DFT results

Compound & Space group & Case & Method & Remark & Result \\
\hline
vacuum-separated Hf0.5Zr0.5O2 (010) slab containing 6 cation planes and constructed from the non-centrosymmetric orthorhombic structure (space group Pca2_1) & - & polar c axis, layer-by-layer Hf/Zr ordering, 1 adsorbed NH3 per face per 27 Å² surface unit cell & r2SCAN+rVV10 & not checked against measurements; sensitive to the arrangement of H; the k-mesh can miss a band edge & VBM depth below the mean vacuum level of the two faces 5.47 eV; χ (mean of both faces) 1.11 eV; computed bandgap energy (counting any surface states) 4.4 eV \\
gas-phase HCl activation by Ru(CH2CHCHCH2)(CO)2 through oxidative addition to yield RuH(CH2CHCHCH2)Cl(CO)2 & - & - & transition-state theory with Eckart tunneling on PW6B95-D3(BJ)//ωB97X-D3(BJ) & the same calculation in ωB97M-V missed its lab check on rates; part of the path wasn't followed, so the barrier may be higher; overstated, as the saddle lies below the reactants; may be far slower at low pressure & log10(k_∞/cm³ molecule⁻¹ s⁻¹) at 100 °C -11.9; log10(k_∞/cm³ molecule⁻¹ s⁻¹) at 200 °C -12.2; log10(k_∞/cm³ molecule⁻¹ s⁻¹) at 300 °C -12.4; log10(k_∞/cm³ molecule⁻¹ s⁻¹) at 400 °C -12.5 \\
bond-breaking step that turns adsorbed SiCl3CH3 into adsorbed SiCl2CH3 plus chlorine adatom on Ni/Si-terminated NiSi(111) & - & - & RPBE//rev-vdW-DF2 & - & TS energy vs. gas-phase reactant 1.14 eV \\
orthorhombic IrSi & Pnma & chemical (antisite) disorder, degree of long-range order η = 0.50, 1 for perfect order, 0 for a random alloy & PBEsol & part may come from the host's own distortion; the lattice partly rebuilt itself on relaxing; a cell changed shape, which a film might not allow; not fully relaxed & atomic RMSD from ideal lattice sites 0.84 Å; largest principal strain against the perfect crystal at equal volume (in any cell, uncertain by up to 2 points) 10.8 % \\
wurtzite GaN with Zn on 25% of the cation sites and Hf on 25% of the cation sites & - & stress-free, one quasi-random Ga24Zn12Hf12N48 cell, single domain & HSE06 & the same calculation in r2SCAN+rVV10 missed its lab check & d33 piezoelectric coefficient 20.6 pm/V; d31 piezoelectric coefficient -7.1 pm/V; d15 piezoelectric coefficient -3.1 pm/V; d33,f of a substrate-clamped film along the c axis 12.35 pm/V \\
dissociation of adsorbed CHNH into adsorbed HCN and H on Mo/Si-terminated tetragonal MoSi2(110) & - & - & harmonic transition-state theory on rev-vdW-DF2 & this method missed its lab check on barriers & log10 k_fwd (s⁻¹) at 200 °C 0.8; log10 k_fwd (s⁻¹) at 300 °C 3.0; log10 k_fwd (s⁻¹) at 400 °C 4.6; log10 of the reverse rate constant in s⁻¹ at 300 °C, per site at unit coverages 4.0 \\
orthorhombic VNbP & Pnma & r²SCAN meta-GGA geometry, axes labelled c, a, b from longest to shortest & HSE06 & - & ρλ along the a axis at constant λ 10.0 ×10⁻¹⁶ Ω m²; ρλ along the b axis at constant λ 12.3 ×10⁻¹⁶ Ω m²; ρλ along the c axis at constant λ 13.8 ×10⁻¹⁶ Ω m²; resistivity times electron mean free path (same λ for all states, from the directional mean of the conductivity) 11.8 ×10⁻¹⁶ Ω m² \\
cubic AlPdLi2 & F-43m & - & PBEsol + Boltzmann transport with electron-phonon scattering & the same calculation in r2SCAN missed its lab check on Hall coefficients for a constant mean free path & 295 K ordinary Hall coeff. (low field, − for electrons, + for holes) 0.607 ×10⁻¹⁰ m³/C; phonon-limited Hall mobility μ_H at 295 K 8.4 cm²/(V s) \\
wurtzite AlN with 16.7% Lu on the cation sublattice & - & (0001) layer under equibiaxial strain of +2%, one Al40Lu8N48 special quasi-random cell, domain-wall-free polarity inversion through the h-BN-like layered structure & r2SCAN+rVV10 & this method missed its lab check; real films switch at far lower fields & E_c,int from the path's maximum slope, forward direction 24.8 MV/cm; homogeneous-switching coercive field from the path's steepest slope, backward 24.7 MV/cm \\
AbC BcA-stacked parallel SnS2-on-ZrS2 heterobilayer & - & stacking order: bottom → top, anions: uppercase, in-plane lattices: strained to match & optB86b-vdW & not checked against measurements; sensitive to the choice of valence shells & energy difference ΔE from the AbC AbC configuration 18.27 meV per unit cell; interlayer separation measured between the facing planes of atoms 3.035 Å \\
amorphous SiO2 surface with an OH density of 4.1 nm⁻² & - & reaction [C2H3O2]* + Ru(EtCp)2 → EtCp* + [C2H3O2]Ru(EtCp) (Ru(EtCp)2 = bis(ethylcyclopentadienyl)ruthenium) at a full inhibitor layer of acetic acid (bound by AcOH + OH* → C2H3O2* + H2O; 3.4 per nm²), A = 1.45 nm² per cell & rev-vdW-DF2//r2SCAN+rVV10 & not checked against measurements; one patch of a glass that a learned potential made; the slab has a lower form & energy change of reaction from isolated reactants to adsorbed products 1.88 eV; reaction energy between isolated reactants and isolated products 2.83 eV \\
wurtzite GaN & P63mc & P on N's site next to P on N's site, charge +2, atom: Ga with 2 N at 1.85 Å, 2 P at 2.26 Å and 1 Ga at 2.71 Å, 2.3 Å from the defect & PBEsol ΔSCF on r2SCAN geometries & such values missed their lab check, which had only other elements & Ga 2p core-electron binding energy shift (ΔCEBE) relative to the pristine lattice 1.24 eV \\